According to DFT (LDA), NaSbSTe (Pmm2, No. 25) has a density of states within about 0.4 eV of the Fermi energy of 0.255 states/eV per atom.